First-principles data

As3Sc5 [Pnma]
functional: r²SCAN+rVV10
modulus of rigidity (G): 52 GPa
Young modulus: 131 GPa

SeTeZn2 [I-42d]
functional: r²SCAN+rVV10
modulus of rigidity (G): 27 GPa
Young modulus: 71 GPa